Calculations on Bi diffusion via vacancies in trigonal Nb2N [No. 162] (on Nb's site, paired with a vacancy of Nb) with RPBE on r2SCAN geometries (remark: not checked against measurements; activation energies built on it missed their lab check) yield a migration energy in the (001) plane of 4.01 eV, an Em (3D), upper bound of 4.42 eV and a highest transition-state energy among the impurity hops, referenced to the ground-state impurity–vacancy complex of 4.01 eV.

With B3LYP-D4/C-PCM, we obtain for the aqueous cleavage of the Si-N bond of SiCl(OH)2-NHSiH3 (a cluster model of nitride with leftover Cl) by two HF (3 further explicit waters, etchant at 1 mol/L, its parts already together, associative path) (remark: this method missed its lab check; ωB97M-V's Si-N barriers are far below those from measured etch rates) a free-energy increase ΔG at 25 °C between the two states identified by ωB97M-V as setting the barrier of 54.4 kJ mol⁻¹.

Calculations on cubic RuAl [No. 221] (in tension along [210], other stresses relaxed) with GGA-PBEsol (remark: not checked against measurements; in r2SCAN an instability sets in before the peak) yield an ε_eng at peak tensile stress of 17.5 %.

Calculations on substitutional K on the Ga site (K_{Ga}) in wurtzite GaN [No. 186] (charge 0, spin 1, about Cs symmetry, nucleus: Ga with 4 N at 1.93 to 1.94 Å, 1.94 Å from the atom with the most spin, mean of 2 alike) with DD-PBE0 on HSE06 geometries yield a ⁶⁹Ga nuclear quadrupole coupling eQV_zz/h of 17.5 MHz and a spin density integrated over the atom's Voronoi cell of -0.007 electrons.

With PBEsol on HSE06 geometries, we obtain for a H interstitial paired with substitutional Ta on the Zr site (H_{i}–Ta_{Zr}) in monoclinic ZrO2 [No. 14] (charge +1, spin 1/2, about C1 symmetry, nucleus: O with 1 Ta at 2.09 Å and 3 Zr at 2.17 to 2.28 Å, 2.09 Å from the atom with the most spin) (remark: this charge is never the stable one) an isotropic ¹⁷O HFCC of 0.90 MHz, an anisotropic ¹⁷O hyperfine coupling constant b (A∥ = a + 2b) of -7.05 MHz, an electric quadrupole interaction constant eQV_zz/h of O-17 of -1.31 MHz and a spin density integrated over the atom's Voronoi cell of 0.063 electrons.

Calculations on an In atom (bonded to 5 O; to 6 O without the defect; 2.19 Å from the defect) at an O vacancy (charge 0; the missing O was bonded to 1 In and 2 Ga; nearest metals Ga at 1.5 Å, Ga at 1.7 Å, In at 2.2 Å, Ga at 3.5 Å and Ga at 3.6 Å) in amorphous indium gallium oxide with an atomic In:Ga ratio of 1:5 with LAK on r2SCAN geometries (remark: such values missed their lab check, which had only other elements; a learned potential made the glass) yield a C_Q(¹¹⁵In) of -183 MHz.

With HSE06-D3(BJ)//r2SCAN+rVV10 with a ωB97M-V cluster correction, we obtain for the etch step (*O)3Si(OSi(CH3)3) + HF(g) + H2O(g) → (*O)2SiF(OSi(CH3)3) + *OH + H2O(g) (HF breaking the Si-O back bond, with H2O as the proton's relay) on amorphous SiO2 bearing 2.1 trimethylsiloxy groups and 2.1 OH groups per nm² (at the Si that starts bonded to O at 1.59, O at 1.61, O at 1.65 and O at 1.65 Å, whose 1.61 Å bond breaks, 1.45 nm² cell) (remark: r2SCAN+rVV10 missed its lab check on barriers; a better way to the gas may need less; one patch of a glass that a learned potential made; one site of one small amorphous model; the saddle covers only part of the step) a largest forward energy span between any two states of the reaction profile, including desorption of 1.07 eV.

With ωB97M-V/SMD//B3LYP-D4, we obtain for the attack of F⁻(aq) that cleaves the Zr–O linkage in Zr(OSiH3)2(OH)–OSiH3 (a molecular model of zirconium silicate) (3 further explicit waters, etchant at 1 mol/L, a path on which the metal first binds the new group) (remark: this method missed its lab check; includes the metal's uptake of water; the metal may hold too few waters; forms with a further bridge, which can be much lower, were left out) a relative electronic energy of the pre-reactive complex (separated reactants set to zero) of -116.3 kJ mol⁻¹, a ΔE‡_el (separated reactants → TS1, Zr-F bond formation) of -87.2 kJ mol⁻¹, an electronic energy of the first intermediate (bond intact, new non-water ligand on the metal) relative to the separated reactants of -146.3 kJ mol⁻¹, a TS2 electronic energy (2 × H transfer, vs. free reactants) of -99.2 kJ mol⁻¹, an IM2 electronic energy vs. isolated reactants (non-water ligand added to metal, target bond unbroken) of -117.2 kJ mol⁻¹ and an electronic energy of the third transition state (Zr–O bond breaking) with respect to the separated reactants of -92.1 kJ mol⁻¹.

Calculations on substitutional Ni on the Al site (Ni_{Al}) in alpha-Al2O3 [No. 167] (charge -1, spin 1, about C3 symmetry, nucleus: Al with 6 O at 1.82 to 1.98 Å, 3.52 Å from the atom with the most spin, mean of 3 alike) with r2SCAN on HSE06 geometries (remark: the isotropic part lacks core polarization) yield a ²⁷Al isotropic hyperfine coupling constant of 1.40 MHz and an axial part b of the aluminum-27 hyperfine interaction (A∥ = A_iso + 2b) of 0.49 MHz.

With r²SCAN, we obtain for a Ga atom (bonded to 5 O; 3.92 Å from the defect) at an O vacancy (charge 0; the missing O was bonded to 2 In and 1 Ga; nearest metals In at 1.8 Å, Ga at 1.8 Å, In at 2.5 Å, Ga at 3.6 Å and Ga at 3.6 Å) in amorphous indium gallium oxide with an atomic In:Ga ratio of 1:2 (remark: not checked against measurements; a learned potential made the glass; with the core hole its sign may differ) an initial-state ΔBE(Ga 1s) vs. the Ga mean in the defect-free film of 0.11 eV and an initial-state ΔBE(Ga 1s) vs. the same atom without the defect of 0.01 eV.

Calculations on the Si etch reaction in which OH⁻(aq) accompanied by N(CH3)4⁺(aq) cleaves the Si-Si bond of the model cluster Si(SiH3)3-SiH3 (3 further explicit waters, etchant at 1 mol/L, its parts already together, associative path) with r2SCAN-D4/SMD//B3LYP-D4 (remark: this method missed its lab check) yield a Gibbs free energy of the product complex relative to the separated reactants at 25 °C of -44.5 kJ mol⁻¹.

Calculations on rock-salt Zn0.67Mg0.33O with 8.33% La substitution and 4.17% compensating cation vacancies (both per cation site) (stress-free, one quasi-random Zn26Mg16La4O48 cell) with HSE06 on r2SCAN+rVV10 geometries (remark: this method missed its lab check) yield a computed band-gap energy (counting any defect levels) of 3.71 eV.

With ωB97M-V//ωB97X-D3(BJ), we obtain for the pre-reactive complex of the abstraction ScBr3 + SiCl3 → ScBr2 + SiBrCl3 in the gas phase (doublet) (remark: not checked against measurements) a ΔH(298 K) relative to separated reactants of -71.6 kJ mol⁻¹.

Calculations on randomly placed Ag atoms on Co sites in CoSi2 [Fm-3m] (2.9 per 100 lattice sites, or 9% of the Co sites) with GGA-PBEsol yield a density of states at the Fermi level of 0.28 states/(eV atom).

With r2SCAN-D4//ωB97X-D3(BJ), we obtain for an intermediate of the gas-phase ligand exchange Sc(Me-amd)Cp2 + AlH3 → ScH(Me-amd)Cp + AlH2Cp (singlet, with both the old and the new bonds; Me-amd: N,N'-dimethylacetamidinate) (remark: not checked against measurements) a ΔH(298 K) relative to separated reactants of -57.2 kJ mol⁻¹.

Calculations on the band of the skeletal bend at C bonded to Mo and O (mixed with the skeletal bend at Mo bonded to three Al and five C; the highest in wavenumber of 4 such; 3 modes per cell) at the reacting site after the step Mo(CO)6 → Mo(CO)5* + CO* on pristine Al(111) slab (1.1 nm² cell) with r2SCAN+rVV10 (remark: not checked against measurements; the product may have lower forms) yield an infrared intensity per cell for polarization perpendicular to the surface of 77 km/mol.

With r²SCAN, we obtain for antisite S on the Zn sublattice (S_{Zn}) in cubic ZnS (charge +2, Cs symmetry, further mode above the host's phonon bands: the highest of 7 calculated, largest on an S with 4 Zn as neighbours) (remark: the structure may be metastable in r2SCAN; the ground state's spin is unsure; the defect has a further local mode, which wasn't calculated) a harmonic vibrational wavenumber of 420 1/cm.

With DD-r2SCAN, we obtain for Co on C's site in C [Fd-3m] (net spin 2 μB at charge -1 and 3 μB at charge -2) a ΔQ in the one-dimensional configuration coordinate diagram (-1/-2) of 0.77 amu^½ Å and a maximum ionic displacement between the -1 and -2 charge states of 0.10 angstrom.

With DD-r2SCAN + one-dimensional multiphonon theory with HSE06 coupling, we obtain for C on N's site next to a vacancy of Al in wurtzite AlN [P63mc] (net spin 0 μB at charge 0 and 1 μB at charge -1, in a metastable form at charge -1) (remark: it has rearranged away from the named sites; one charge is never the lowest (negative U); the same atoms are lower as another defect; from an extrapolated curve; depends on where the coupling is taken; such values missed their lab check badly, and real capture can be far faster) a direct MPE electron capture cross section at 300 K (initial charge 0) of 6e-18 cm².

With r2SCAN molecular dynamics, we obtain for one impact of a neutral 50 eV Ar atom on adsorbate-free monoclinic HfO2(-111) (incident at 75° from the normal, on a line that passes 1.67 Å from Hf 0.9 Å below the top and 1.94 Å from O 0.4 Å below the top, slab at 0 K) (remark: the error in the total energy is over a tenth of the energy lost; one trajectory, not a mean) a final Ek(remaining atoms) at t = 197 fs of 1.42 eV, a potential energy change at the end of the simulation (197 fs) of 1.37 eV and an energy dissipated by the damping representing the surrounding solid by the end of the 197 fs run of 0.32 eV.

With RPBE ΔSCF on r2SCAN+rVV10 geometries, we obtain for a C atom (bonded to N and 3 C; one of 2 alike) of intact adsorbed W(NtBu)2(NMe2)2 on bare Ru(0001) (coverage 0.63 per nm²) (remark: its lab check passed, but had no case like this; partly dissociated, with a bond stretched by over 18%; at best metastable, as a reacted form is lower) a C 1s binding energy (referenced to the Fermi level, calibrated to one measured line) of 285.67 eV.

With r²SCAN, we obtain for an O atom (bonded to 2 In and 1 Zn; 1.75 Å from the defect) at interstitial H (charge +1; as a hydroxyl; nearest metals Zn at 2.4 Å, In at 2.6 Å, Zn at 2.7 Å, In at 2.7 Å and In at 2.8 Å) in amorphous indium zinc oxide with an atomic In:Zn ratio of 5:1 (remark: such values missed their lab check; a learned potential made the glass) a ¹⁷O QCC (C_Q) of -3.48 MHz and a quadrupole asymmetry parameter η of 0.84.

Calculations on a missing carbon atom at the silicon-terminated core of the 30° Shockley partial in cubic SiC [No. 216] (Burgers vector 1/6⟨112⟩, line along ⟨110⟩, glide plane (111), core structure: glide set, with its core atoms paired along the line, one defect per 12.3 Å of line) with r²SCAN yield a distance r from the core center, most stable site, charge state +1 of 1.6 angstrom and an excess Voronoi volume, in the undecorated dislocation core, of the lowest-energy site for defect charge +1 of -1.8 %.

With TASK, we obtain for Al on Si's site near the interface of nitrided SiO2 on the polar faces of 4H-SiC (5.8 Å into the 4H-SiC from interface 1, the Si face, (0001), of 4H-SiC against nitrided SiO2) (remark: one site in one model; the same calculation in HSE06 missed its lab check) a trap energy ET − EV for the 0/-1 transition, with EV of 4H-SiC of 0.28 eV.